DFT results

titanium mononitride (Fm-3m, #225), vacancy-mediated migration of La, on Ti's site, paired with a vacancy of Ti, rich limits set by the pure elements or spontaneous vacancies, ignoring other compounds by PBEsol on r2SCAN geometries (remark: the same calculation in r2SCAN missed its lab check; diffusion in real samples may be far faster) → Q with thermal equilibrium vacancies (Ti-rich limit) 5.90 eV, Q with thermal equilibrium vacancies (N-rich limit) 3.37 eV
interstitial O near the interface of amorphous SiO2 on amorphous InGaZnO4, 3.7 Å into the amorphous InGaZnO4 from interface 1, bonded to 1 O at charge +2, bonded to 2 Ga + 1 In at charge -2 by HSE (remark: one site in one model; its depth differs with its charge; this method missed its lab check) → a_iso (17O, atom with the most spin, q = +1) -53.5 MHz